| formula | space group | case | functional | result |
|---|---|---|---|---|
| RbOsF6 | R-3m | on the lattice of CsOsF6 | DFT-LDA | highest spin magnetic moment among all atomic sites 2.023 μB |
| MoVTe4 | P-6m2 | -4.5% uniaxial strain along [1-100] | DFT-LDA | highest spin magnetic moment among all atomic sites 1.162 μB |
| Ag2CoSiO4 | No. 121 | - | LDA+U+SOC | highest spin magnetic moment among all atomic sites 2.674 μB; largest magnitude of the atomic orbital moment μ_L 0.230 μB |
| Fe-Pd-Cu compound FePdCu2 | No. 99 | - | HSE06 hybrid DFT | highest spin magnetic moment among all atomic sites 3.434 μB |